Computed values

CaPb3Te4 (space group Pm-3m); PET-OMAD-S (machine-learned potential); shear modulus (Hill average): 21.08 GPa; Young's modulus (Hill average): 54.15 GPa; highest zone-centre vibration of the computed cell: 142.8 cm⁻¹; energy of mixing from CaTe and PbTe in the Fm-3m structure: 8.381 meV/atom; Poisson's ratio (Hill average): 0.284; longitudinal speed of sound in a polycrystal: 3.081 km/s